Calculated properties

When orthorhombic PdS$_2$ is calculated with r²SCAN-L, the calculated least direct gap is 1.11 eV.